Simulation summary

compound & symmetry & theory & calculated energy band gap [eV] \\
\hline
Ba$_{2}$Cu$_{2}$CoO$_{2}$S$_{2}$ & I4/mmm, #139 & HSE06 hybrid DFT & 2.4 \\